DFT results

single-silanol-terminated (101) surface of α-cristobalite SiO2 with a hydroxyl density of 4.9 nm⁻², etch step (*O)3Zr(OH) + HCl(g) → (*O)3ZrCl + H2O(g) (HCl replacing OH; Zr in place of the reacting Si atom), 1.63 nm² cell by rev-vdW-DF2//r²SCAN+rVV10 (remark: r2SCAN+rVV10 missed its lab check on barriers; a higher saddle may lie on the way; the saddle covers only a later part of the step; the saddle may be that of another motion) => ΔE‡ relative to the initial state of the path 0.28 eV, ΔE‡ measured from the separated reactants -0.81 eV, max(E_later − E_earlier) over all pairs of states on the reaction pathway, desorption included 0.74 eV